Calculated properties

Calculations on a Ga atom (neighbours O at 1.88, 1.88 and 1.88 Å; H at 1.67 Å; nearest metal In at 3.07 Å; 1.67 Å from the defect) at an O vacancy holding one H (charge +1; as H on metal; the missing O was bonded to 1 In, 2 Ga and 1 Zn; nearest metals Ga at 2.0 Å, Ga at 2.0 Å, Zn at 2.1 Å, In at 2.4 Å and Zn at 3.7 Å) in low-density a-InGaZnO$_4$ model with ρ = 5.24 g·cm⁻³ with HSE06 ΔSCF on r²SCAN geometries (remark: not checked against measurements; a learned potential made the glass; the structure isn't a minimum in HSE06; without the cell's charged background, about 0.2 eV higher per unit of positive charge) yield a Ga 2p BE shift vs. mean Ga BE of the defect-free film of 0.26 eV.